Calculated properties

## RbPS<sub>3</sub>(110) surface in Immm, 5.4 Å film
DFT (PBEsol) results
surface energy: 0.07 J/m2

## Mg<sub>2</sub>Si(111) surface in Fm-3m, 11.0 Å film
r2SCAN+rVV10 results
surface energy: 0.78 J/m2

## Ni<sub>3</sub>Cu(100) surface in Imm2, 4.9 Å film
DFT (PBEsol) results
surface energy: 2.56 J/m2

## Mg<sub>2</sub>RhSi(10-10) surface in P6<sub>3</sub>/mmc, 10.8 Å film
r2SCAN+rVV10 results
surface energy: 1.88 J/m2